formula & symmetry & case & functional & result \\
\hline
InGa7As8 & F-43m & interstitial Ni & the study of a defect (r²SCAN, against HSE06's band edges) & ΔH$_{f}$ of the defect at E$_{F}$ = E$_{VBM}$ + E$_{g}$/2 in its most favorable growth limit 1.71 eV; interstitial formation energy at mid-gap (elemental reference) 1.45 eV \\
CaPt$_{4}$Ga$_{2}$ intermetallic & I4/mmm, #139 & (111) surface plane & r²SCAN & surface energy γ 1.02 J m⁻² \\
HgNi$_{7}$Al$_{16}$O$_{32}$ (mercury nickel aluminum oxide) & Cm, #8 & - & r²SCAN+U & ΔH$_{f}$ -2.70 eV per atom \\
LiCa2FeN2 & P42/mnm & - & r²SCAN & largest atomic magnetic moment 2.42 μ_B; J$_{s}$ 0.00 T; energy of the lowest non-ferromagnetic order relative to the ferromagnetic state -1 meV per magnetic atom \\